DFT results

When holes in GeRuS [Pmn21] is calculated with r2SCAN + spin-orbit coupling (remark: The undoped crystal's own electrons and holes change the coefficient by 10 μV/K or more up to 10¹⁸ per cm³ at 600 K and up to 10¹⁹ at 900 K, and the second set's often at heavier doping and lower temperature too. Those values, of which some even have their sign reversed, hang on the gap, and on giving electrons and holes the same relaxation time. r2SCAN usually makes a gap too narrow. HSE06 gives these bands a gap of 1.34 eV), the Seebeck coefficient (1e+18 cm⁻³ doping, 300 K) is 558 uV/K, the Seebeck coefficient (1e+19 cm⁻³ doping, 300 K) is 363 uV/K, the Seebeck coefficient (1e+20 cm⁻³ doping, 300 K) is 188 uV/K and the Seebeck coefficient (1e+21 cm⁻³ doping, 300 K) is 59 uV/K. When holes in RbBiSiS4 [P21/c] is calculated with r2SCAN + spin-orbit coupling, the Seebeck coefficient (1e+18 cm⁻³ doping, 300 K) is 674 uV/K, the Seebeck coefficient (1e+19 cm⁻³ doping, 300 K) is 476 uV/K, the Seebeck coefficient (1e+20 cm⁻³ doping, 300 K) is 280 uV/K and the Seebeck coefficient (1e+21 cm⁻³ doping, 300 K) is 104 uV/K. We ran r2SCAN + spin-orbit coupling on free carriers (electrons) in Ag<sub>3</sub>(SeO<sub>4</sub>)F [No. 215] (remark: The undoped crystal's own electrons and holes change the coefficient by 10 μV/K or more up to 10¹⁸ per cm³ at 600 K and up to 10¹⁹ at 900 K, and the second set's often at heavier doping and lower temperature too. Those values hang on the gap, and on giving electrons and holes the same relaxation time. r2SCAN usually makes a gap too narrow. HSE06 gives these bands a gap of 1.97 eV) and found that its Seebeck coefficient (1e+18 cm⁻³ doping, 300 K) is -356 uV/K, its Seebeck coefficient (1e+19 cm⁻³ doping, 300 K) is -171 uV/K and its Seebeck coefficient (1e+20 cm⁻³ doping, 300 K) is -49 uV/K. When p-type conduction in CuPt-type InGaAs<sub>2</sub> is calculated with r2SCAN + spin-orbit coupling (remark: The undoped crystal's own electrons and holes change the coefficient by 10 μV/K or more up to 10¹⁸ per cm³ at 300 K, up to 10¹⁹ at 600 K and up to 10¹⁹ at 900 K, and the second set's often at heavier doping and lower temperature too. Those values, of which some even have their sign reversed, hang on the gap, and on giving electrons and holes the same relaxation time. r2SCAN usually makes a gap too narrow. HSE06 gives these bands a gap of 0.38 eV), the Seebeck coefficient (1e+18 cm⁻³ doping, 300 K) is 253 uV/K, the Seebeck coefficient (1e+19 cm⁻³ doping, 300 K) is 193 uV/K, the Seebeck coefficient (1e+20 cm⁻³ doping, 300 K) is 98 uV/K and the Seebeck coefficient (1e+21 cm⁻³ doping, 300 K) is 38 uV/K. We ran HSE06 + spin-orbit coupling on p-type conduction in Tl<sub>2</sub>CO<sub>3</sub> [No. 12] and found that its Seebeck coefficient (1e+18 cm⁻³ doping, 300 K) is 630 uV/K, its Seebeck coefficient (1e+19 cm⁻³ doping, 300 K) is 432 uV/K, its Seebeck coefficient (1e+20 cm⁻³ doping, 300 K) is 241 uV/K and its Seebeck coefficient (1e+21 cm⁻³ doping, 300 K) is 89 uV/K. We ran r2SCAN + spin-orbit coupling on p-type conduction in SrO<sub>2</sub> [No. 62] and found that its Seebeck coefficient (1e+18 cm⁻³ doping, 300 K) is 681 uV/K, its Seebeck coefficient (1e+19 cm⁻³ doping, 300 K) is 484 uV/K, its Seebeck coefficient (1e+20 cm⁻³ doping, 300 K) is 295 uV/K and its Seebeck coefficient (1e+21 cm⁻³ doping, 300 K) is 146 uV/K. We ran r2SCAN + spin-orbit coupling on free carriers (electrons) in Ag<sub>2</sub>PdF<sub>6</sub> [No. 136] (remark: The undoped crystal's own electrons and holes change the coefficient by 10 μV/K or more up to 10¹⁹ per cm³ at 900 K, and the second set's often at heavier doping and lower temperature too. Those values hang on the gap, and on giving electrons and holes the same relaxation time. r2SCAN usually makes a gap too narrow. HSE06 gives these bands a gap of 1.92 eV) and found that its Seebeck coefficient (1e+18 cm⁻³ doping, 300 K) is -649 uV/K, its Seebeck coefficient (1e+19 cm⁻³ doping, 300 K) is -451 uV/K, its Seebeck coefficient (1e+20 cm⁻³ doping, 300 K) is -252 uV/K and its Seebeck coefficient (1e+21 cm⁻³ doping, 300 K) is -62 uV/K. We ran r2SCAN + spin-orbit coupling on holes in ZrPN3 [C2/c] and found that its Seebeck coefficient (1e+18 cm⁻³ doping, 300 K) is 562 uV/K, its Seebeck coefficient (1e+19 cm⁻³ doping, 300 K) is 365 uV/K, its Seebeck coefficient (1e+20 cm⁻³ doping, 300 K) is 180 uV/K and its Seebeck coefficient (1e+21 cm⁻³ doping, 300 K) is 58 uV/K. We ran HSE06 + spin-orbit coupling on free carriers (electrons) in Sr<sub>2</sub>Ti<sub>7</sub>O<sub>16</sub> [No. 148] (remark: The electrons are so heavy that they may hop rather than move in bands, which the calculation assumes) and found that its Seebeck coefficient (1e+18 cm⁻³ doping, 300 K) is -817 uV/K, its Seebeck coefficient (1e+19 cm⁻³ doping, 300 K) is -619 uV/K, its Seebeck coefficient (1e+20 cm⁻³ doping, 300 K) is -420 uV/K and its Seebeck coefficient (1e+21 cm⁻³ doping, 300 K) is -223 uV/K. We ran r2SCAN + spin-orbit coupling on free carriers (electrons) in BaYZn<sub>3</sub>GaO<sub>7</sub> [No. 186] and found that its Seebeck coefficient (1e+18 cm⁻³ doping, 300 K) is -353 uV/K, its Seebeck coefficient (1e+19 cm⁻³ doping, 300 K) is -169 uV/K and its Seebeck coefficient (1e+20 cm⁻³ doping, 300 K) is -46 uV/K. We ran r2SCAN + spin-orbit coupling on p-type conduction in CaMgSiO<sub>4</sub> olivine and found that its Seebeck coefficient (1e+18 cm⁻³ doping, 300 K) is 745 uV/K, its Seebeck coefficient (1e+19 cm⁻³ doping, 300 K) is 547 uV/K, its Seebeck coefficient (1e+20 cm⁻³ doping, 300 K) is 350 uV/K and its Seebeck coefficient (1e+21 cm⁻³ doping, 300 K) is 166 uV/K. When free carriers (electrons) in Cs<sub>2</sub>Li<sub>2</sub>GeO<sub>4</sub> [No. 2] is calculated with HSE06 + spin-orbit coupling, the Seebeck coefficient (1e+18 cm⁻³ doping, 300 K) is -379 uV/K, the Seebeck coefficient (1e+19 cm⁻³ doping, 300 K) is -191 uV/K and the Seebeck coefficient (1e+20 cm⁻³ doping, 300 K) is -58 uV/K.